Calculated properties

InP, (Be_In + P_In) complex, charge +1
functional: DFT (r2SCAN)
remark: such values missed their lab check, which had only other elements; one k-point can split like atoms by about 0.3 eV
defect-induced change in the 3d binding energy of one indium atom 6.2 Å from the center of the defect (initial-state model, relative to the perfect crystal): 0.49 eV

bixbyite In2O3, (Zn_In + Zr_In) complex, charge 0, on the In site with 6 O at 2.18 Å and the In site with 6 O at 2.13 to 2.23 Å
functional: DFT (r2SCAN)
remark: such values missed their lab check, which had only other elements
defect-induced change in the 3d binding energy of one indium atom 2.9 Å from the center of the defect (initial-state model, relative to the perfect crystal): -0.02 eV
mean initial-state In 3d binding energy shift of 2 atoms at 4.3 Å from the defect centre, relative to the pristine crystal: -0.14 eV
defect-induced change in the 3d binding energy of one indium atom 4.9 Å from the center of the defect (initial-state model, relative to the perfect crystal): -0.17 eV